Calculated properties

compound	symmetry	system	theory	remark	result
TiVAl2	I4/mmm	neutral Al vacancy, 36-atom cell	r2SCAN meta-GGA	-	DOS near EF (about ±0.4 eV) 0.689 states/eV per atom
MgCdZn4O6	Pm	neutral O vacancy (site 6 of 6), 24-atom cell	HISS	-	calculated largest gap near EF 2.523 eV; calculated occupied-unoccupied gap 2.523 eV
AgNiO2	C2/c	-	DFT (PBEsol)	-	net magnetization 0.21 μ_B/atom
MgGa(11-20)	P-6m2, hexagonal	film thickness 6.3 Å	vdW-DF2	doubtful	DOS near EF (about ±0.2 eV) 0.417 states/eV per atom